First-principles data

Compound & Space group & System & Functional & Result \\
\hline
orthorhombic TaCsO3 & Cmmm & - & SevenNet-0+D3(BJ) (machine-learned potential) & lowest zone-centre optic mode frequency (negative when imaginary) -157.9 cm⁻¹ \\
trigonal V2Ag2MgBaO8 & P-3 & - & DFT-PBEsol & lowest zone-centre optic mode frequency (negative when imaginary) 31.82 cm⁻¹; mean electronic dielectric constant ε_∞ 4.759; polarization-averaged long-wavelength refractive index 2.182; Δn (n_e − n_o) -0.005 \\
zincite (ZnO) & - & -3% biaxial strain in the (10-10) plane & DFT (LDA) & lowest zone-centre optic mode frequency (negative when imaginary) 77.42 cm⁻¹ \\
cubic Na6OTe2 & Fm-3m & - & MACE-MPA-0 (machine-learned potential) & lowest zone-centre optic mode frequency (negative when imaginary) 44.30 cm⁻¹ \\
hexagonal AlInO3 & P6_3/mmc & at 3 GPa & DFT-PBEsol & lowest zone-centre optic mode frequency (negative when imaginary) 92.75 cm⁻¹ \\
tetragonal PtS & P4_2/mmc & +2.25% shear strain between [110] and [001] & BEEF-vdW & lowest zone-centre optic mode frequency (negative when imaginary) 100.5 cm⁻¹ \\
YPb2 & Cmcm & +1.5% biaxial strain in the (100) plane, other dimensions held & DFT-PBEsol & lowest zone-centre optic mode frequency (negative when imaginary) 32.06 cm⁻¹ \\
orthorhombic Cd4SSe2Te & Amm2 & - & PET-OMAD-S (machine-learned potential) & lowest zone-centre optic mode frequency (negative when imaginary) 24.31 cm⁻¹; mean phonon thermal conductivity κ_ph at a temperature of 300 K 3.639 W/m·K; mean phonon thermal conductivity κ_ph at 300 K, excluding phonon-isotope scattering 3.689 W/m·K \\
monoclinic In2Na2OSe3 & C2 & - & r²SCAN+D4 & lowest zone-centre optic mode frequency (negative when imaginary) 61.80 cm⁻¹; mean electronic dielectric constant ε_∞ 4.818; polarization-averaged long-wavelength refractive index 2.195 \\
Zn2ScAl3O8 & R-3m & on the lattice of Zn2ScGa3O8 & DFT-r2SCAN & lowest zone-centre optic mode frequency (negative when imaginary) 155.7 cm⁻¹ \\
monoclinic Hg2Te2Se3S & Cm & +1.5% biaxial strain in the (001) plane, other dimensions held & PET-OMat-S+D3(BJ) (machine-learned potential) & lowest zone-centre optic mode frequency (negative when imaginary) 22.02 cm⁻¹ \\
YAsTe & P4/nmm & at 1.5 GPa & DFT-HSE06 & lowest zone-centre optic mode frequency (negative when imaginary) -136.2 cm⁻¹ \\